First-principles data

HISS gives hafnium at the zirconium position (Hf(Zr)) (3-fold site) in hexagonal Zr3C2Sn (P63/mmc, No. 194) (site fraction 1/18) an average DOS within approximately ±0.4 eV of the Fermi level of 0.218 states/eV per atom. r²SCAN+D3(BJ) gives monoclinic Ag2SbF8 (100) (C2/m, No. 12) (slab thickness = 10.0 Å) a vacuum work function of 7.08 eV. PBEsol gives the (110) surface of Co8Si (I4/mmm) (5.2 Å film) a surface energy σ of 3.14 J/m^2. HSE06 gives a neutral boron monovacancy (V(B)) in rhombohedral ZnB2CrO6 (R-3, No. 148) (40-atom supercell) an average DOS within approximately ±0.4 eV of the Fermi level of 0.000 states/eV per atom, a total spin magnetic moment of the cell of 5 Bohr magnetons and a maximum spin magnetic moment on a single atom of 1.858 Bohr magnetons. LDA predicts that orthorhombic ordered W0.5Mo0.5Ge2 (010) (Cmmm, No. 65) (slab thickness = 8.2 Å) has a vacuum work function of 4.59 eV. r²SCAN+D3(BJ)-ATM gives orthorhombic WV (Cmmm, No. 65) an average DOS within approximately ±0.2 eV of the Fermi level of 0.889 states/eV per atom and a Fermi velocity averaged over the Fermi surface of 5.039 10⁵ m/s. HSE06 gives Mg2Cd2HgS5 (Cm) a calculated lowest direct bandgap of 2.321 eV and a hole effective mass mh* harmonically averaged over directions of 0.537 m_0. PBEsol gives orthorhombic PdCsCl3 (110) (Ibam, No. 72) (slab thickness = 8.3 Å) a valence band maximum below the vacuum level of 5.58 eV.